formula & case & theory & remark & shortest bond length Co-Co [Å] & longest bond length Co-Co [Å] & bond length Co-F (to the adsorbate) [Å] \\
\hline
bare Co(0001) slab & surface Co atom (bonded to 9 Co, and to 2 F of the adsorbate; 0.1 Å above the adsorbate-free surface's top heavy atom) beside the adsorbed product of the step WF5* → WF4* + F* (earlier: WF6 dissociates at its bond to F), areal coverage of 1.19 per square nanometer & r2SCAN+rVV10 & the product may have lower forms & 2.44 & 2.59 & 2.04 \\